DFT results

Task: estimate the r2SCAN ΔSCF result for Sc on Hf's site next to Si on Hf's site in monoclinic HfO2 in P21/c (charge -1, atom: Sc with 7 O at 2.03 to 2.28 Å, part of the defect) (remark: such values missed their lab check, which had only other elements).
Answer: Sc 2p core-level shift with respect to Sc_Hf in the -1 charge state 0.28 eV, Sc 2p BE shift due to initial-state effects, relative to the Sc-on-Hf defect at q = -1 0.36 eV and final-state screening term in ΔE$_{B}$(Sc 2p) relative to Sc_Hf(q = -1) -0.08 eV